4H-silicon carbide, magnesium–boron complex (MgSi–BSi), 4H polytype, charge -1, spin 1, on the quasi-cubic site of Si and the quasi-cubic site of Si, about C1 symmetry, nucleus: C with 1 B at 1.67 Å, 2 Si at 1.88 to 1.89 Å and 1 Mg at 2.16 Å, with the most spin | r2SCAN on HSE06 geometries (remark: the ground state is unsure; in a test radical the isotropic part was over 25% off the all-electron value) | isotropic ¹³C hyperfine coupling constant: 50.9 MHz | b(¹³C) (where A∥ = a + 2b): 26.5 MHz
HZO (Pc, No. 7), tantalum–aluminum complex (TaHf–AlZr), polar orthorhombic phase, Hf and Zr in alternate (001) planes, charge -1, spin 1/2, about C1 symmetry, nucleus: O with 1 Ta at 2.01 Å, 1 Zr at 2.14 Å and 1 Hf at 2.16 Å, 2.01 Å from the atom with the most spin | DD-PBE0 on HSE06 geometries | isotropic hyperfine interaction with the oxygen-17 nucleus: 3.44 MHz | anisotropic part b of the ¹⁷O hyperfine interaction (A∥ = a_iso + 2b): -2.71 MHz | e²qQ/h for ¹⁷O: 1.86 MHz | spin density integrated over the atom's Voronoi cell: 0.028 electrons